DFT results

formula	symmetry	system	functional	remark	result
Bi2Te3	-	two-dimensional structure	vdW-DF	-	lowest q = 0 optical phonon frequency ν_opt (minus sign if imaginary) 33.84 cm⁻¹
Bi2InSbS6	#160	-	LDA	-	electron band mass 0.24 m_0
SnPtS4	#156	-2.4% uniaxial strain along [11-20]	PBE+D3(BJ)	-	cell volume per atom 20 Å³ per atom
Cd8SSe4Te3	#156	+1% biaxial strain in the (0001) plane, other dimensions held	Stillinger-Weber (force field)	-	energy difference ΔE with respect to the unstrained lattice 2.116 meV/atom; ⟨σ∥⟩ (tension positive) 1.133 GPa
MnFeAsCl	#156	at 4 GPa	GGA-PBE	-	total magnetic moment per atom 1.2 μB/atom
Hf2ZrSnSe8	-	two-dimensional structure, +1% biaxial strain in its plane	GGA-PBE	-	vacuum work function 5.7 eV
Ba2LaTaO6	C2/m	+1% biaxial strain in the (001) plane	PET-MAD-S 1.6 (machine-learned potential)	-	energy difference ΔE with respect to the unstrained lattice 1.666 meV/atom; ⟨σ∥⟩ (tension positive) 1.664 GPa
CdMgCl4	-	two-dimensional structure, +3.2% biaxial strain in its plane	HSE	-	VBM depth below vacuum 9.0 eV
Ru2Pt	P-3m1	-	GGA-PBE	-	theoretical density 15.24 g/cm³; nearest-neighbor distance averaged over all atoms 2.637 Å; a 2.725 Å; unit cell dimension c 6.730 Å; mean Pt-site bond distance (CN = 12) 2.770 Å
Ge3Sn	#186	-	r²SCAN	doubtful: it includes the strain energy of another functional's geometry	E_f 0.1 eV per atom
Sc2O3	#12	-	rev-vdW-DF2	-	reciprocal of the direction-averaged inverse hole effective mass 2.439 m_0
NbSiC2	#186	-	LDA	-	mean density of states in a window of roughly ±0.2 eV centred on EF 0.407 states/eV per atom